compound & case & method & remark & result \\
\hline
amorphous InZnO_x (In/Zn = 5/1) & O atom (bonded to 3 In; 2.70 Å from the defect) at an O vacancy holding two H (charge 0; as two H on metals; the missing O was bonded to 3 In; nearest metals In at 1.8 Å, In at 2.2 Å, In at 2.3 Å, In at 3.1 Å and In at 3.3 Å) & r2SCAN & such values missed their lab check; a learned potential made the glass; includes a lasting rearrangement of the glass & quadrupole coupling C_Q of ¹⁷O 4.92 MHz; field-gradient asymmetry η 0.32 \\
a-In–Ga–Zn–O with cation ratio In:Ga:Zn = 1:4:1 & O atom (bonded to 3 Ga and 1 Zn; 2.42 Å from the defect) at interstitial H (charge -1; as H on metal; nearest metals Ga at 1.6 Å, Ga at 1.6 Å, Ga at 2.5 Å, Ga at 3.1 Å and Ga at 3.3 Å) & LAK on r²SCAN geometries & such values missed their lab check; a learned potential made the glass; usually not the lowest form at this charge; includes a lasting rearrangement of the glass; the sign means little, as η is near 1 & quadrupole coupling C_Q of ¹⁷O 2.17 MHz \\
amorphous In-Ga-Zn oxide (In:Ga:Zn = 1:2:1) & O atom (bonded to 1 In and 2 Ga; 3.83 Å from the defect) at interstitial H (charge -1; as a hydroxyl; nearest metals Ga at 2.5 Å, In at 2.7 Å, In at 3.0 Å, Ga at 3.1 Å and Zn at 3.1 Å) & LAK on r²SCAN geometries & such values missed their lab check; a learned potential made the glass; it may ionize in a larger cell; metals trap two of the electrons, and in HSE06 such forms are almost never as stable as charge +1 & quadrupole coupling C_Q of ¹⁷O 4.86 MHz \\
amorphous GaZnO_x (Ga/Zn = 1/1) & O atom (bonded to 1 Ga and 3 Zn; 3.18 Å from the defect) at an O vacancy holding one H (charge -1; as H on metal; the missing O was bonded to 2 Ga and 2 Zn; nearest metals Ga at 1.1 Å, Ga at 1.7 Å, Zn at 2.3 Å, Zn at 2.4 Å and Zn at 3.5 Å) & LAK on r²SCAN geometries & such values missed their lab check; a learned potential made the glass; metals trap two of the electrons & quadrupole coupling C_Q of ¹⁷O -2.01 MHz \\
amorphous InGaO_x (In/Ga = 2/1) & O atom (bonded to 2 In and 1 Ga; 3.08 Å from the defect) at an O vacancy (charge +2; the missing O was bonded to 2 In and 1 Ga; nearest metals Ga at 2.6 Å, In at 2.6 Å, In at 2.8 Å, In at 3.2 Å and In at 3.4 Å) & HSE06 on r²SCAN geometries & such values missed their lab check; a learned potential made the glass; includes a lasting rearrangement of the glass & quadrupole coupling C_Q of ¹⁷O 6.19 MHz \\
amorphous InGaO_x (In/Ga = 1/5) & O atom (bonded to 1 In and 2 Ga at 1.81 to 2.11 Å), non-defective cell, melt-quench realization 3 & r²SCAN with semicore states & such values missed their lab check; a learned potential made the glass & quadrupole coupling C_Q of ¹⁷O 5.03 MHz \\
a-In–Ga–Zn–O with cation ratio In:Ga:Zn = 2:3:1 & O atom (bonded to 1 In, 2 Ga and 1 Zn; 3.69 Å from the defect) at an O vacancy holding two H (charge +2; as one H on metal and a hydroxyl; the missing O was bonded to 2 In and 1 Ga; nearest metals Ga at 1.8 Å, In at 2.1 Å, In at 2.5 Å, Ga at 2.9 Å and Zn at 3.1 Å) & LAK on r²SCAN geometries & such values missed their lab check; a learned potential made the glass & quadrupole coupling C_Q of ¹⁷O -1.32 MHz \\
amorphous In-Ga-Zn oxide (In:Ga:Zn = 3:1:1) & O atom (bonded to 1 In and 2 Ga; 3.95 Å from the defect) at an O vacancy with one H 2.2 Å away (charge -1; as H on metal; the missing O was bonded to 4 In; the metals nearest to the vacant site are In at 1.8 Å, In at 2.0 Å, In at 2.4 Å, In at 2.6 Å and In at 3.7 Å) & HSE06 on r²SCAN geometries & such values missed their lab check; a learned potential made the glass; it may ionize in a larger cell; metals trap two of the electrons, and in HSE06 such forms are almost never as stable as charge +1 & quadrupole coupling C_Q of ¹⁷O 5.18 MHz \\
amorphous In-Ga-Zn oxide (In:Ga:Zn = 3:2:1) & O atom (bonded to 1 In, 1 Ga and 1 Zn; 2.73 Å from the defect) at an O vacancy (charge +2; the missing O was bonded to 1 In, 2 Ga and 1 Zn; nearest metals In at 2.3 Å, Ga at 2.3 Å, Ga at 2.4 Å, Zn at 2.9 Å and Ga at 3.0 Å) & HSE06 on r²SCAN geometries & such values missed their lab check; a learned potential made the glass & quadrupole coupling C_Q of ¹⁷O 5.93 MHz \\
amorphous In-Zn oxide (In:Zn = 1:2) & O atom (bonded to 2 In and 2 Zn; 3.86 Å from the defect) at an O vacancy (charge 0; the missing O was bonded to 2 In and 2 Zn; nearest metals Zn at 1.7 Å, In at 2.1 Å, In at 2.1 Å, Zn at 2.7 Å and Zn at 3.3 Å) & r2SCAN & such values missed their lab check; a learned potential made the glass; it may ionize in a larger cell & quadrupole coupling C_Q of ¹⁷O 1.51 MHz; field-gradient asymmetry η 0.52 \\
a-In–Ga–Zn–O with cation ratio In:Ga:Zn = 2:1:3 & O atom (bonded to 1 In and 2 Zn; to 1 In and 3 Zn without the defect; 3.16 Å from the defect) at an O vacancy holding one H (charge -1; as H on metal; the missing O was bonded to 3 In and 1 Zn; nearest metals In at 2.0 Å, In at 2.1 Å, Zn at 2.4 Å, Zn at 3.2 Å and Zn at 3.2 Å) & LAK on r²SCAN geometries & such values missed their lab check; a learned potential made the glass; it may ionize in a larger cell; metals trap two of the electrons, and in HSE06 such forms are almost never as stable as charge +1; includes a lasting rearrangement of the glass & quadrupole coupling C_Q of ¹⁷O 1.92 MHz \\
a-In–Ga–Zn–O with cation ratio In:Ga:Zn = 2:1:1 & O atom (bonded to 1 In, 1 Ga and 1 Zn; 3.18 Å from the defect) at an O vacancy holding one H (charge -1; as H on metal; the missing O was bonded to 1 Ga and 2 Zn; nearest metals Zn at 1.6 Å, Ga at 1.6 Å, Zn at 2.6 Å, Zn at 2.7 Å and Zn at 3.4 Å) & r2SCAN & such values missed their lab check; a learned potential made the glass; it may ionize in a larger cell; metals trap two of the electrons, and in HSE06 such forms are almost never as stable as charge +1 & quadrupole coupling C_Q of ¹⁷O 4.29 MHz; field-gradient asymmetry η 0.43 \\
amorphous GaZnO_x (Ga/Zn = 2/1) & O atom (bonded to 1 Ga and 3 Zn at 1.89 to 2.33 Å), non-defective cell, melt-quench realization 7 & r²SCAN with semicore states & such values missed their lab check; a learned potential made the glass & quadrupole coupling C_Q of ¹⁷O 3.68 MHz \\
amorphous GaZnO_x (Ga/Zn = 5/1) & O atom (bonded to 2 Ga and 1 Zn; 3.16 Å from the defect) at interstitial H (charge +1; as a hydroxyl; nearest metals Ga at 2.4 Å, Ga at 2.4 Å, Ga at 2.5 Å, Ga at 2.9 Å and Zn at 3.1 Å) & r2SCAN & such values missed their lab check; a learned potential made the glass & quadrupole coupling C_Q of ¹⁷O 5.36 MHz; field-gradient asymmetry η 0.74 \\
amorphous In-Zn oxide (In:Zn = 1:5) & O atom (bonded to 4 Zn; 2.69 Å from the defect) at interstitial H (charge +1; as a hydroxyl; nearest metals Zn at 2.4 Å, Zn at 2.5 Å, Zn at 2.5 Å, Zn at 2.6 Å and Zn at 2.6 Å) & r2SCAN & such values missed their lab check; a learned potential made the glass; includes a lasting rearrangement of the glass & quadrupole coupling C_Q of ¹⁷O -1.56 MHz; field-gradient asymmetry η 0.46 \\
amorphous GaZnO_x (Ga/Zn = 1/5) & O atom (bonded to 5 Zn; to 4 Zn without the defect; 3.26 Å from the defect) at an O vacancy (charge 0; the missing O was bonded to 1 Ga and 3 Zn; nearest metals Zn at 1.5 Å, Zn at 1.6 Å, Zn at 1.6 Å, Ga at 2.6 Å and Zn at 3.2 Å) & HSE06 on r²SCAN geometries & such values missed their lab check; a learned potential made the glass & quadrupole coupling C_Q of ¹⁷O 1.70 MHz \\
amorphous In-Ga-Zn oxide (In:Ga:Zn = 10:1:1) & O atom (bonded to 4 In; 3.26 Å from the defect) at interstitial H (charge -1; as H on metal; nearest metals In at 1.8 Å, Zn at 2.7 Å, In at 2.9 Å, In at 3.3 Å and Ga at 3.3 Å) & LAK on r²SCAN geometries & such values missed their lab check; a learned potential made the glass; the structure isn't a minimum in HSE06; usually not the lowest form at this charge & quadrupole coupling C_Q of ¹⁷O 2.21 MHz \\
a-In–Ga–Zn–O with cation ratio In:Ga:Zn = 5:1:6 & O atom (bonded to 1 In and 3 Zn at 1.95 to 2.35 Å), non-defective cell, melt-quench realization 7 & LAK on r²SCAN geometries & such values missed their lab check; a learned potential made the glass & quadrupole coupling C_Q of ¹⁷O 3.52 MHz \\
a-In–Ga–Zn–O with cation ratio In:Ga:Zn = 1:1:4 & O atom (bonded to 1 In, 1 Ga and 1 Zn; 3.13 Å from the defect) at an O vacancy holding one H (charge -1; as H on metal; the missing O was bonded to 1 In, 1 Ga and 2 Zn; nearest metals Ga at 1.9 Å, Zn at 2.1 Å, In at 2.4 Å, Zn at 2.6 Å and In at 3.3 Å) & r2SCAN & such values missed their lab check; a learned potential made the glass; it may ionize in a larger cell; metals trap two of the electrons, and in HSE06 such forms are almost never as stable as charge +1 & quadrupole coupling C_Q of ¹⁷O 4.95 MHz; field-gradient asymmetry η 0.56 \\
InGaZnO$_4$ in a low-density amorphous state at 4.75 g/cm³ & O atom (bonded to 1 Ga and 2 Zn; 3.34 Å from the defect) at interstitial H (charge -1; as a hydroxyl; nearest metals In at 2.5 Å, Zn at 2.7 Å, Zn at 2.7 Å, In at 3.6 Å and Ga at 3.6 Å) & r2SCAN & such values missed their lab check; a learned potential made the glass; metals trap two of the electrons, and in HSE06 such forms are almost never as stable as charge +1 & quadrupole coupling C_Q of ¹⁷O -4.14 MHz; field-gradient asymmetry η 0.77 \\
amorphous Ga$_2$O$_3$ & O atom (bonded to 3 Ga at 1.80 to 2.15 Å), non-defective cell, melt-quench realization 6 & LAK on r²SCAN geometries & such values missed their lab check; a learned potential made the glass & quadrupole coupling C_Q of ¹⁷O 4.83 MHz \\
a-In–Ga–Zn–O with cation ratio In:Ga:Zn = 2:1:2 & O atom (bonded to 2 In and 2 Zn; 2.80 Å from the defect) at an O vacancy with one H 3.5 Å away (charge -1; as H on metal; the missing O was bonded to 2 In and 1 Zn; the metals nearest to the vacant site are In at 1.6 Å, Zn at 1.7 Å, Zn at 1.8 Å, In at 3.6 Å and Zn at 4.0 Å) & HSE06 on r²SCAN geometries & such values missed their lab check; a learned potential made the glass; metals trap two of the electrons, and in HSE06 such forms are almost never as stable as charge +1 & quadrupole coupling C_Q of ¹⁷O -1.46 MHz \\
amorphous InZnO_x (In/Zn = 2/1) & O atom (bonded to 3 In; 3.99 Å from the defect) at an O vacancy (charge +2; the missing O was bonded to 3 In; nearest metals In at 2.0 Å, In at 2.3 Å, Zn at 3.3 Å, In at 3.3 Å and In at 3.6 Å) & r2SCAN & such values missed their lab check; a learned potential made the glass; the structure isn't a minimum in HSE06; includes a lasting rearrangement of the glass & quadrupole coupling C_Q of ¹⁷O 4.95 MHz; field-gradient asymmetry η 0.39 \\
amorphous In-Ga-Zn oxide (In:Ga:Zn = 4:1:1) & O atom (bonded to 1 In and 2 Zn; 2.61 Å from the defect) at an O vacancy holding one H (charge -1; as H on metal; the missing O was bonded to 2 In, 1 Ga and 1 Zn; nearest metals In at 1.7 Å, Ga at 1.8 Å, Zn at 2.3 Å, In at 2.5 Å and Zn at 3.8 Å) & HSE06 on r²SCAN geometries & such values missed their lab check; a learned potential made the glass; metals trap two of the electrons, and in HSE06 such forms are almost never as stable as charge +1 & quadrupole coupling C_Q of ¹⁷O 4.66 MHz \\